Simulation summary

Compound & Symmetry & System & Functional & Total spin population on the B atoms [electrons] & Total spin population on the C atoms [electrons] & Total spin population on the N atoms [electrons] \\
\hline
h-BN & P63/mmc & C on B's site next to C on N's site, at the measured lattice, charge +1, spin 1/2, about C2v symmetry & DFT-HSE06 & 0.03 & 0.56 & 0.41 \\